First-principles data

In2SeS2 [No. 109], (101) face; r2SCAN+rVV10 (remark: may be polar); E_surf: 0.63 J/m2
GaAl(BO3)2 [No. 148], (2-1-16) face; r2SCAN; E_surf: 1.31 J/m2
CsNaY2In(O2)F9 [No. 38], (111) face; r2SCAN+rVV10; E_surf: 0.73 J/m2
Ag3Pb2Si3P6 [No. 217], (110) face; r2SCAN+rVV10; E_surf: 1.18 J/m2
BaNi2P8 [Fm-3m], (311) surface, no spin; r2SCAN (remark: perhaps lowered by a distortion); E_surf: 0.30 J/m2
K2NbSbO6 [No. 225], (110) face; r2SCAN; E_surf: 1.25 J/m2
PtPaSe [P4/nmm], (001) surface; r2SCAN+rVV10; E_surf: 0.61 J/m2
rosickyite (S), (120) face; r2SCAN+rVV10; E_surf: 0.14 J/m2